Ru2Al3 [#139], site-exchange disorder, long-range order parameter 0.75, where 1 is ordered and 0 random, begun with parallel moments
functional: DFT-PBEsol
remark: relaxed without spin
typical nearest-neighbor distance d(Ru–Ru): 2.76 Å
typical interatomic distance from ruthenium to the closest aluminum atom: 2.49 Å
typical nearest-neighbor distance d(Al–Al): 2.66 Å